Sc₂O₂Se (space group #164) (uniaxially strained by -3% along [0001]) was studied in DFT (r2SCAN), where its volume equals 14.2 Å^3/atom.

PdNiRu₂P₂ (space group #115) was studied in DFT (r2SCAN), where its mass per unit volume equals 8.764 g cm⁻³, its mean NN distance equals 2.352 Å, its mean separation ⟨d⟩ between palladium and its 4 closest neighbors equals 2.402 Å and its mean separation ⟨d⟩ between nickel and its 4 closest neighbors equals 2.327 Å.

Within SevenNet-0 (machine-learned potential), V₂Mn (space group #141) is found to have a highest Gamma-point phonon wavenumber of the calculated cell of 290.7 cm⁻¹.

HfSnPtSe6 (space group Cm) was studied in GW (G0W0 from HSE06), where its calculated minimum direct band gap equals 1.874 eV.

Within DFT (r2SCAN), PdSrP (space group #194) is found to have a volume of 22.0 Å^3/atom.

Within DFT-PBEsol, Pd₄S (space group #114) (remark: without LO-TO splitting) is found to have an ω_max(Γ) of 326 cm⁻¹.

Within DFT (r2SCAN), AuPdSn (space group Imm2) is found to have a mass per unit volume of 11.68 g cm⁻³, a mean NN distance of 2.765 Å, a lattice parameter a of 3.462 Å, a lattice constant b of 4.185 Å, a lattice parameter c of 8.288 Å and a mean distance between the palladium site and the 4 closest atoms of 2.755 Å.

Zn₅Cd₂MgS₈ (space group #156) was studied in DFT-PBEsol (remark: doubtful: two programs disagree under PBEsol), where its hole conductivity effective mass (directional harmonic mean) equals 0.623 mₑ.

Within r²SCAN+rVV10, InSbGeTe4 (space group R3m) (remark: doubtful: the gap is so narrow that the bands may be inverted) is found to have an electron band mass of 0.17 mₑ.

Pt₃CaSr₂Si₆ (space group #12) was studied in hybrid DFT (HSE06), where its average DOS within approximately ±0.4 eV of the Fermi level equals 0.239 states/eV per atom.

Within DFT-PBEsol, Ti3Au (space group P4/mmm) is found to have an E_f of -0.26 eV/atom.

Within PET-MAD-S 1.6 (machine-learned potential), RuIr3 (space group Pmmm) is found to have an E_f of -0.02 eV/atom.